[r2SCAN ΔSCF on r2SCAN+rVV10 geometries] amorphous HfO2 with 6.7 OH per nm², N atom (bonded to 2 C and Si, and to Hf of the surface) of intact adsorbed SiH3(NEt2), coverage 0.84 per nm² (remark: its lab check passed, but had no case like this; one small patch, and a learned potential made the glass): E_B(N 1s) (adsorbate-free surface E_vac = 0, calibrated to one experimental line) = 403.53 eV
[r2SCAN ΔSCF on HSE06 geometries] SiO₂/Si(110), Si atom (bonded to 1 F at 1.59 Å, 2 O at 1.60 to 1.61 Å and 1 Si at 2.32 Å; bonded to the added F; 1.3 Å into the amorphous SiO2 from the interface) at a Si dangling bond (backed by two O and one Si) with added F (charge 0; 1.7 Å into the amorphous SiO2 from the interface) in a stack (remark: atoms' shifts narrowly missed their lab check; one small model of the interface; the frozen core made Si's shifts 12% too large in test molecules; includes this model's interface dipole): binding-energy shift of the Si 2p photoemission line from its mean position in the defect-free Si interior = 2.82 eV
[r2SCAN+rVV10] α-cristobalite SiO2(101) with 4.9 single silanols per nm², gain peak (mostly the antisymmetric deformation of CH3 bonded to Si) in the infrared difference spectrum (after less before, reacting groups only, field normal to the surface, 20 cm-1 line width) of the step O-H* + SiMe3(NC4H8) → O-SiMe2(NC4H8)* + CH4, 1.6 nm² cell (remark: not checked against measurements; the product may have lower forms): IR intensity gained per cell (single-line equivalent at equal height) = 5.6 km/mol
[PBEsol on r2SCAN geometries] tetragonal N₃Nb₄ (I4/mmm, no. 139), vanadium substituting for Nb, lowest-energy inequivalent site: local magnetic moment on V = 0 μB
[r2SCAN+rVV10] bare GaSb(110) slab, etch step *SbH + HF(g) → F (on 1 Ga) + *SbH-H (HF splitting its H-F bond; once the site has reacted with 1 HF), 1.58 nm² surface cell (remark: its k-points omit Γ, so the gap may be too wide): slab valence band maximum (VBM) including surface states, relative to vacuum, before reaction = -5.33 eV, E_LUMO − E_vac of the slab before reaction = -4.00 eV
[PBEsol] cubic NiSi₂ (nickel disilicide) (Fm-3m, no. 225), randomly distributed substitutional Al on Si sites, 5.8 defects per 100 lattice sites, i.e. 9% of the Si sublattice: RMS atomic displacement from lattice sites = 0.04 Å, maximum principal strain relative to the perfect crystal at equal volume, in any cell, ±2 percentage points = 0.4 %
[HSE06] MgZn3Se4 (P-43m), Sn on Mg's site, an ordered alloy: luminescence band width at 300 K for capture of a hole by the defect with charge +1 = 0.40 eV
[RPBE//rev-vdW-DF2] reaction CoH(PF3)4(g) + 2 SiH2Cl2(g) → CoSi2(s) + 4 PF3(g) + 1/2 H2(g) + 4 HCl(g) (remark: this method missed its lab check, putting depositions too far uphill): electronic reaction energy ΔE_r = 3.03 eV, Gibbs free energy of reaction at 200 °C and 1 bar partial pressure of each gas = -1.04 eV, Gibbs free energy of reaction at 300 °C and 1 bar partial pressure of each gas = -1.81 eV, Gibbs free energy of reaction at 400 °C and 1 bar partial pressure of each gas = -2.57 eV